First-principles data

When Mo3Pt4Co in Cmm2 (at the lattice parameters of Mo3Ru4Co) is calculated with r2SCAN, the DOS within ~0.2 eV of E_F is 0.839 states/eV per atom, the arithmetic mean of the Voigt and Reuss shear moduli is 120.4 GPa, the E_VRH is 324.5 GPa, the ν (Hill average) is 0.347, the polycrystalline longitudinal sound velocity is 5.545 km s⁻¹ and the v_t (polycrystal) is 2.681 km s⁻¹.

We ran r2SCAN on Nb5Pt in C2/m and found that its DOS within ~0.2 eV of E_F is 0.758 states/eV per atom, its arithmetic mean of the Voigt and Reuss shear moduli is 63.36 GPa, its E_VRH is 171.9 GPa, its ν (Hill average) is 0.356, its polycrystalline longitudinal sound velocity is 5.221 km s⁻¹ and its v_t (polycrystal) is 2.465 km s⁻¹.

When AgCu2GaTe4 in I-42m ((001) plane strained biaxially by -1%) is calculated with PBEsol, the DOS within ~0.2 eV of E_F is 0.592 states/eV per atom, the strain energy E_s is 0.823 meV per atom and the ⟨σ_∥⟩ (tension positive) is -0.380 GPa.

When Ti2Rh4Ni2B in I4/mmm is calculated with LDA, the DOS within ~0.2 eV of E_F is 0.640 states/eV per atom.

When MnCoPtNi in Pmmm is calculated with PBEsol (remark: doubtful), the DOS within ~0.2 eV of E_F is 1.333 states/eV per atom, the average Fermi velocity is 2.409 10⁵ m/s and the degree of spin polarisation around E_F is 15.42 %.

We ran r2SCAN+D3(BJ) on W2HfS2Se4 in P3m1 and found that its DOS within ~0.2 eV of E_F is 0.096 states/eV per atom.

We ran LDA on CoPt2Pd2 in I4/mmm and found that its DOS within ~0.2 eV of E_F is 1.333 states/eV per atom, its degree of spin polarisation around E_F is -16.90 % and its highest spin moment of any atom is 1.902 μB.

We ran MS1 on URhGa5 in P4/mmm (+2.4% uniaxial deformation along [100], cell otherwise fixed) and found that its DOS within ~0.2 eV of E_F is 0.606 states/eV per atom.

When SrAu2B2 in Fddd is calculated with PBEsol, the DOS within ~0.2 eV of E_F is 0.389 states/eV per atom.

We ran LDA on MgLaNi4 in F-43m (+3% biaxial strain in the (001) plane) and found that its DOS within ~0.2 eV of E_F is 0.998 states/eV per atom.

When Ti3TaZn2C2 in P3m1 is calculated with GAM, the DOS within ~0.2 eV of E_F is 0.614 states/eV per atom.

When Ge3PbC4 in Pm is calculated with GFN1-xTB (tight binding), the DOS within ~0.2 eV of E_F is 0.304 states/eV per atom.

We ran AM05 on Hf2V3Cu in R-3m and found that its DOS within ~0.2 eV of E_F is 1.119 states/eV per atom.

We ran optB86b-vdW+U+SOC on Y2NiZn3 in Pmm2 (on the lattice of La2NiZn3) and found that its DOS within ~0.2 eV of E_F is 0.816 states/eV per atom.

When ordered CaMg0.5Hg0.5As2 in I-4m2 is calculated with HSE06, the DOS within ~0.2 eV of E_F is 0.066 states/eV per atom.

When Pt3Ge in I4/mcm (at 3 GPa) is calculated with r2SCAN (remark: doubtful: the average over energy may be far from the value at the Fermi level itself, and can even change the other way), the DOS within ~0.2 eV of E_F is 0.233 states/eV per atom.